compound  space group  expt.  functional  result
Ti2Pb3O7  I4/mmm, no. 139  -  r²SCAN+rVV10  density 8.72 g cm⁻³; formation energy ΔE_cp relative to the most competing phases 56 meV per atom; cohesive energy of the solid 5.58 eV atom⁻¹
monoclinic arsenic tritelluride  -  density 6 g/cm³ (monoclinic, single crystal, 293 K)  r²SCAN+D4  density 5.98 g cm⁻³; formation energy ΔE_cp relative to the most competing phases -3 meV per atom
NaB3S5  P1, no. 1  -  r²SCAN+rVV10  density 2.14 g cm⁻³; formation energy ΔE_cp relative to the most competing phases 20 meV per atom; cohesive energy of the solid 4.61 eV atom⁻¹
KCa(CO3)F (potassium calcium carbonate fluoride)  P-6m2, no. 187  -  DFT (r2SCAN)  density 2.64 g cm⁻³; formation energy ΔE_cp relative to the most competing phases 0 meV per atom; cohesive energy of the solid 5.47 eV atom⁻¹
hexagonal GaInO3  P63/mmc, no. 194  -  DFT (r2SCAN)  density 6.71 g cm⁻³; formation energy ΔE_cp relative to the most competing phases -2 meV per atom; cohesive energy of the solid 4.72 eV atom⁻¹
RuAs (ruthenium arsenide)  Pnma, no. 62  -  DFT (r2SCAN)  density 9.61 g cm⁻³; formation energy ΔE_cp relative to the most competing phases 28 meV per atom; cohesive energy of the solid 4.88 eV atom⁻¹; D(E_F) 0.17 per eV per atom
Nb3CoS6  P6322, no. 182  density 5.14 g/cm³ (X-ray)  r²SCAN+rVV10  density 5.12 g cm⁻³; formation energy ΔE_cp relative to the most competing phases -13 meV per atom; cohesive energy of the solid 5.60 eV atom⁻¹; D(E_F) 0.37 per eV per atom
Li2BeSiO4  Pc  density 2.688 g/cm³ (liberite)  DFT (r2SCAN)  density 2.72 g cm⁻³; formation energy ΔE_cp relative to the most competing phases -36 meV per atom; cohesive energy of the solid 5.70 eV atom⁻¹
Fe17O18  P-1, no. 2  -  r²SCAN+U  density 5.67 g cm⁻³; formation energy ΔE_cp relative to the most competing phases 32 meV per atom
Ta2Ni4O9  P-3c1, no. 165  -  DFT (r2SCAN)  density 7.83 g cm⁻³; formation energy ΔE_cp relative to the most competing phases 19 meV per atom; cohesive energy of the solid 6.07 eV atom⁻¹
GaNiHf  P-62m, no. 189  -  DFT (r2SCAN)  density 11.26 g cm⁻³; formation energy ΔE_cp relative to the most competing phases -65 meV per atom; cohesive energy of the solid 5.31 eV atom⁻¹; D(E_F) 0.25 per eV per atom
Ti3C2N  Immm, no. 71  -  DFT (r2SCAN)  density 5.08 g cm⁻³; formation energy ΔE_cp relative to the most competing phases -5 meV per atom; cohesive energy of the solid 7.02 eV atom⁻¹; D(E_F) 0.25 per eV per atom
Cu2Y3  Cmmm, no. 65  -  DFT (r2SCAN)  density 5.41 g cm⁻³; formation energy ΔE_cp relative to the most competing phases 36 meV per atom; cohesive energy of the solid 4.19 eV atom⁻¹; D(E_F) 0.82 per eV per atom
TeBr  C2/m, no. 12  -  optB86b-vdW  density 5.26 g cm⁻³; formation energy ΔE_cp relative to the most competing phases 7 meV per atom
LiMgAs  F-43m  -  DFT (r2SCAN)  density 3.02 g cm⁻³; formation energy ΔE_cp relative to the most competing phases -88 meV per atom; cohesive energy of the solid 2.95 eV atom⁻¹
Fe2(C2O4)(HPO4)2·2H2O  P-1, no. 2  -  r²SCAN+U+rVV10  density 2.70 g cm⁻³; formation energy ΔE_cp relative to the most competing phases 31 meV per atom
Ca2Zn(PO4)2·2H2O  P-1  -  r²SCAN+rVV10  density 3.38 g cm⁻³; formation energy ΔE_cp relative to the most competing phases -10 meV per atom; cohesive energy of the solid 5.00 eV atom⁻¹
rosiaite-type strontium metaantimonate  -  -  DFT (r2SCAN)  density 5.41 g cm⁻³; formation energy ΔE_cp relative to the most competing phases -105 meV per atom; cohesive energy of the solid 4.71 eV atom⁻¹
Y3InO6  Ia-3  -  DFT (r2SCAN)  density 5.47 g cm⁻³; formation energy ΔE_cp relative to the most competing phases 30 meV per atom; cohesive energy of the solid 6.52 eV atom⁻¹
Ag2PO3F (silver monofluorophosphate)  C2/c, no. 15  -  DFT (r2SCAN)  density 5.54 g cm⁻³; formation energy ΔE_cp relative to the most competing phases 4 meV per atom; cohesive energy of the solid 4.23 eV atom⁻¹
Bi4Au3Pr3  I-43d, no. 220  -  DFT (r2SCAN)  density 11.19 g cm⁻³; formation energy ΔE_cp relative to the most competing phases -54 meV per atom
Ca3SbP  Pm-3m, no. 221  -  r²SCAN+rVV10  density 2.95 g cm⁻³; formation energy ΔE_cp relative to the most competing phases 123 meV per atom; cohesive energy of the solid 3.76 eV atom⁻¹
BiScB2O6  R-3, no. 148  -  DFT (r2SCAN)  density 5.41 g cm⁻³; formation energy ΔE_cp relative to the most competing phases -4 meV per atom; cohesive energy of the solid 6.21 eV atom⁻¹
Y3CS2  Immm  -  DFT (r2SCAN)  density 4.80 g cm⁻³; formation energy ΔE_cp relative to the most competing phases 33 meV per atom; cohesive energy of the solid 6.11 eV atom⁻¹; D(E_F) 0.25 per eV per atom
Dy6LiS8  C2/m, no. 12  -  DFT (r2SCAN)  density 6.23 g cm⁻³; formation energy ΔE_cp relative to the most competing phases 6 meV per atom; D(E_F) 0.27 per eV per atom
ordered Mg0.5Hg0.5Se  Pmn21, no. 31  -  r²SCAN+rVV10  density 5.79 g cm⁻³; formation energy ΔE_cp relative to the most competing phases 35 meV per atom; cohesive energy of the solid 2.82 eV atom⁻¹
L12 NiFe3  -  -  DFT (r2SCAN)  density 8.06 g cm⁻³; formation energy ΔE_cp relative to the most competing phases 85 meV per atom; cohesive energy of the solid 4.64 eV atom⁻¹; D(E_F) 0.97 per eV per atom
VBaSi2O7  I4/m, no. 87  VBaSi2O7 (suzukiite, Ama2): density 4.03 g/cm³ (from X-ray cell; natural, contains about 3.2% SrO)  r²SCAN+U  density 4.14 g cm⁻³; formation energy ΔE_cp relative to the most competing phases 10 meV per atom
YAsSe  P4/nmm, no. 129  -  r²SCAN+rVV10  density 6.11 g cm⁻³; formation energy ΔE_cp relative to the most competing phases 21 meV per atom; cohesive energy of the solid 5.04 eV atom⁻¹; D(E_F) 0.12 per eV per atom
monoclinic lithium carbonate  -  density 2.11 g/cm³ (monoclinic)  DFT (r2SCAN)  density 2.12 g cm⁻³; formation energy ΔE_cp relative to the most competing phases -230 meV per atom; cohesive energy of the solid 5.24 eV atom⁻¹
Ti3MgO6  R-3, no. 148  -  r²SCAN+U  density 4.03 g cm⁻³; formation energy ΔE_cp relative to the most competing phases 79 meV per atom
HgAg2GeSe2S2  C2, no. 5  -  DFT (r2SCAN)  density 5.99 g cm⁻³; formation energy ΔE_cp relative to the most competing phases 12 meV per atom; cohesive energy of the solid 2.90 eV atom⁻¹